Calculated properties

## monoclinic O4PbPt (P2/m), with the lattice vectors of SnPtO4
PBEsol results
nearest-neighbor distance averaged over all atoms: 1.998 Å
average distance from the Pb site to its 6 nearest neighbors: 2.145 Å

## tetragonal GeLaZn (P4/nmm)
PET-OMAD-S (machine-learned potential) results
bulk elastic modulus: 63 GPa

## ZnCdAt4 (I-4), 1 + 1 superlattice
PET-MAD-S 1.6 (machine-learned potential) results
atomic volume: 42 Å³ per atom

## SrMgZnGa2 (I-4m2)
HISS results
bulk elastic modulus: 49 GPa

## Y2HfN3 (P-3m1)
LDA+SOC results
calculated energy gap: 0.0 eV

## monoclinic Be2BiGe2Sb3 (C2)
r2SCAN results
average distance from the Ge site to its 4 nearest neighbors: 2.675 Å

## monoclinic Ga3HfN3Zr5 (Cm)
LDA results
calculated energy gap: 0.0 eV

## Ti2W3C2N3 (P3m1)
PBEsol results
C13: 136.7 GPa
C33: 797.3 GPa
C44: 189.3 GPa
largest local spin magnetic moment μ_spin: 0.088 Bohr magnetons
VRH Poisson's ratio: 0.236
speed of sound (longitudinal, polycrystalline): 7.272 km/s

## TiRuFeGe (F-43m)
WC results
speed of sound (longitudinal, polycrystalline): 6.621 km/s
vt (polycrystal): 3.612 km/s
θD from elastic constants: 513.1 K

## hexagonal MoN2 (molybdenum dinitride) (P63/mmc), under an applied pressure of 7.5 GPa
r2SCAN results
cell parameter a: 2.890 Å
lattice constant c: 7.696 Å
ρ_calc: 7.396 g/cm3
nearest-neighbor distance averaged over all atoms: 1.608 Å
smallest first-neighbour distance of molybdenum: 2.077 Å
distance from Mo to its farthest first-shell neighbor: 2.077 Å

## trigonal Au2Cd2MgY (P-3m1), under biaxial strain of +1.5% in the (0001) plane, other dimensions fixed
PBEsol results
lowest zone-center optical phonon frequency (negative if imaginary): 47.45 1/cm

## rhombohedral AgCa2IO6 (R3), +4.5% [1-100] uniaxial strain
r2SCAN results
remark: doubtful: this method may have relaxed the cell to another structure than the given one
atomic volume: 14 Å³ per atom

## tetragonal AuMoZr2 (P4/mmm), sheared by +1.5% between the [100] and [001] axes
PBEsol+DMFT results
highest long-lived on-site d-electron moment in the paramagnetic (PM) phase: 0.097 Bohr magnetons
max. instantaneous d moment: 1.704 Bohr magnetons
mass enhancement m*/m: 1.038

## rhombohedral Al3As3Ga4P4 (R3m)
r2SCAN+rVV10+SOC results
remark: doubtful: it includes the strain energy of another functional's geometry
ΔEf: -0.6 eV atom⁻¹

## CrCu3 (Fm-3m)
RPA@PBEsol results
remark: not the ground state; doubtful: it includes the strain energy of another functional's geometry
ΔEf: 0.2 eV atom⁻¹

## In4Ga2P3As3 (P3m1)
PBEsol+D3 results
remark: doubtful: it includes the strain energy of another functional's geometry
ΔEf: -0.2 eV atom⁻¹

## orthorhombic AuClRb2 (Cmcm)
PET-OMAD-S (machine-learned potential) results
remark: without LO-TO splitting
top zone-centre optical mode: 142 1/cm

## rhombohedral H3LiMg (R3c)
PBEsol results
atomic volume: 9 Å³ per atom

## CdAl4Sb4S (R3m)
r2SCAN results
hole effective mass (harmonic mean over directions): 0.233 m_e

## tetragonal Na3O8V (I-42m)
PBEsol results
maximum zone-centre vibrational frequency of the computational cell: 952.0 1/cm

## hexagonal CuIn (P63/mmc)
PBEsol results
ΔEf: 0.0 eV atom⁻¹

## SrLa2S2F4 (I4/mmm), +1% biaxial strain in the (001) plane, other dimensions held
HSE06 results
lowest zone-center optical phonon frequency (negative if imaginary): 70.17 1/cm

## trigonal BaLaPd2Sb2 (P-3m1)
PET-OMat-S (machine-learned potential) results
lowest zone-center optical phonon frequency (negative if imaginary): 48.27 1/cm

## tetragonal Li2SiTe4Zn (I-42m)
BLYP+D3(BJ)-ATM results
me*: 0.22 m_e

## rhombohedral ordered In0.8Ga0.2P0.4As0.6 (R3m)
PBEsol results
ΔEf: -0.2 eV atom⁻¹

## tetragonal CoPd2Pt2 (I4mm)
r2SCAN results
lowest zone-center optical phonon frequency (negative if imaginary): 65.01 1/cm

## MgYPdRh (F-43m)
sX-LDA results
calculated energy gap: 0.0 eV

## monoclinic ordered Si0.75Ge0.25O2 (P2)
r2SCAN results
atomic volume: 8 Å³ per atom

## half-Heusler LiCdAs (F-43m)
LDA results
ΔEf: -0.5 eV atom⁻¹

## Mo3S5Se (P3m1)
r2SCAN+D3(BJ) results
ΔEf: -1.0 eV atom⁻¹

## orthorhombic ClFHNa (Pmn21)
r2SCAN results
direction-averaged optical dielectric constant: 2.146
directionally averaged long-wavelength refractive index: 1.465

## triclinic AlOPSe2Te (P1)
PBEsol results
atomic volume: 25 Å³ per atom